First-principles data

Formula & Symmetry & Method & Distance to the next valence band [eV] \\
\hline
C$_5$H$_5$N$_3$OS & P2$_1$/c & r²SCAN+rVV10 & 0.00 \\
K$_3$ErSc$_2$Te$_6$ & C2/m & r²SCAN+rVV10 & 0.00 \\
Ba$_3$SiO$_3$(PO$_4$)(OH) & C2 & DFT (r2SCAN) & 0.01 \\
Ba$_2$PaP$_3$ & C2/m & r²SCAN+rVV10 & 0.16 \\
CsW$_3$Br$_3$Cl$_4$ & P-31c & r²SCAN+U+rVV10 & 0.00 \\
CsGaCl$_3$ & P-1 & r²SCAN+rVV10 & 0.96 \\
Ba$_4$Nb$_2$O$_9$ & P-3m1 & DFT (r2SCAN) & 0.04 \\
Zr$_2$Pt$_2$InSb & I-42d & DFT (r2SCAN) & 0.00 \\
NaH3F4 & R-3c & DFT (r2SCAN) & 0.16 \\
C$_{14}$H$_{28}$N$_{12}$O$_{10}$ & P-1 & r²SCAN+rVV10 & 0.01 \\
Rb$_2$AgAlSb$_2$ & Ibam & r²SCAN+rVV10 & 0.10 \\
silicon & P222$_1$ & DFT (r2SCAN) & 0.19 \\
C15H15NO5 & P-1 & r²SCAN+rVV10 & 0.01 \\
La$_3$CoGa$_2$O$_9$ & P-3m1 & r²SCAN+U & 0.00 \\
Tl$_2$SrV$_2$O$_7$ & R32 & DFT (r2SCAN) & 1.08 \\
barium gallate & P6$_3$ & DFT (r2SCAN) & 0.00 \\
Zn$_2$SeS & P3m1 & DFT (r2SCAN) & 0.00 \\
LiCa$_2$CuN$_2$ & P4$_2$/mnm & DFT (r2SCAN) & 0.00 \\
ThSF$_2$ & Pmmn & DFT (r2SCAN) & 0.28 \\
K2MgH2F2 & I4/mmm & DFT (r2SCAN) & 2.62 \\
YAcBi$_2$O$_6$ & R3 & DFT (r2SCAN) & 0.11 \\
Fr$_2$HgCl$_2$F$_2$ & I4/mmm & r²SCAN+rVV10 & 0.44 \\
K$_4$Ac$_3$BiO$_8$ & R-3m & DFT (r2SCAN) & 0.41 \\
huntite-type erbium aluminum borate & - & DFT (r2SCAN) & 0.00 \\
RbBe$_2$B$_2$O$_4$(BO$_3$) & Pmn2$_1$ & DFT (r2SCAN) & 0.00 \\
CsDyMgCl6 & P312 & r²SCAN+rVV10 & 0.00 \\
lithium titanyl phosphate & Pnma & DFT (r2SCAN) & 0.00 \\
Ba3CaRe2N6 & P-3m1 & DFT (r2SCAN) & 0.55 \\
K$_4$NaH$_5$ & R-3m & DFT (r2SCAN) & 0.01 \\
Na$_2$SrBe$_2$F$_8$ & R-3m & DFT (r2SCAN) & 0.00 \\
La3CoAl2O9 & P-3m1 & r²SCAN+U & 0.00 \\
Li$_2$SrPH & Cmcm & DFT (r2SCAN) & 0.00 \\